[r2SCAN meta-GGA] CaMg(TeO3)2 (R-3): formation energy = -1.74 eV per atom